a-SiO2 with OH coverage of 4.1 nm⁻², surface O atom (bonded to Si, and to Hf of the adsorbate; 0.1 Å below the adsorbate-free surface's top heavy atom) beside the adsorbed product of the step O-H* + O-Hf(OMe)3* → (O)2Hf(OMe)2* + MeOH (earlier: Hf(OMe)4 monomer binds at O-H and loses OMe as MeOH), adsorbed at an areal density of 0.69/nm² | r²SCAN ΔSCF on r²SCAN+rVV10 geometries (remark: its lab check passed, but had no case like this; one small patch, and a learned potential made the glass; the surface is metastable, as it has a lower form; the product may have lower forms) | binding energy E_b of the oxygen 1s level with respect to the vacuum level of the surface without adsorbates (calibrated to one measured line) 537.10 eV | binding energy offset of the oxygen 1s photoemission peak from the substrate's own peak -1.10 eV | O 1s BE shift from the substrate line (initial-state part only) -0.71 eV | O 1s final-state shift vs. the substrate line -0.39 eV
clean m-HfO2(-111), O atom (bonded to C, and to Hf of the surface; O-C 1.17 Å, O-surface Hf 2.48 Å; one of 2 alike) of intact adsorbed Mo(CO)6, adsorbed at an areal density of 0.76/nm² | r²SCAN ΔSCF on r²SCAN+rVV10 geometries (remark: its lab check passed, but had no case like this) | binding energy E_b of the oxygen 1s level with respect to the vacuum level of the surface without adsorbates (calibrated to one measured line) 538.08 eV | binding energy offset of the oxygen 1s photoemission peak from the substrate's own peak 2.60 eV | O 1s BE shift from the substrate line (initial-state part only) 2.14 eV | O 1s final-state shift vs. the substrate line 0.46 eV
a-Al2O3 with OH coverage of 7.2 nm⁻², surface O atom (bonded to H and Al, and to Al of the adsorbate; level with the adsorbate-free surface's top heavy atom) beside intact adsorbed Al(NMe2)3, adsorbed at an areal density of 0.90/nm² | r²SCAN ΔSCF on r²SCAN+rVV10 geometries (remark: its lab check passed, but had no case like this; one small patch, and a learned potential made the glass; the surface is metastable, as it has a lower form; at best metastable, as a reacted form is lower; a bond of the surface opens) | binding energy E_b of the oxygen 1s level with respect to the vacuum level of the surface without adsorbates (calibrated to one measured line) 538.23 eV | binding energy offset of the oxygen 1s photoemission peak from the substrate's own peak 2.20 eV | O 1s BE shift from the substrate line (initial-state part only) 1.43 eV | O 1s final-state shift vs. the substrate line 0.77 eV